crystal, case, method, remark, Bader net charge on the adsorbed molecule or its fragments [e]
"C2H2 adsorbed on the clean NiSi(010) surface, indexed in the Pnma setting with b shortest", "undissociated, 0.89 molecules/nm²", r²SCAN+rVV10, "the thin slab distorts; the surface is metastable, as it has a lower form; some Bader basins are ill defined", -1.42